First-principles data

Mg diffusion along the (10-12)[1-210] symmetric tilt grain boundary in hcp Ru by RPBE (remark: the same calculation in r2SCAN missed its lab check) -> substitutional Mg energy relative to the most stable Mg site there 0.00 eV, relative energy of the substitutional Mg–vacancy pair on Ru sites, referenced to the most stable Mg state there 1.08 eV, excess energy of interstitial or interstitialcy Mg over the most favorable Mg state there 3.47 eV